Within HSE06, Cu₃Ag₂Co (112̄0) (P3̄m1, No. 164) (8.0 Å film) is found to have a calculated band gap of 0.00 eV. Within PET-OMat-S+D3(BJ) (machine-learned potential), Sn₂CoCu₄S₇ (C2, No. 5) (remark: not the ground state) is found to have a bulk modulus of 80 GPa.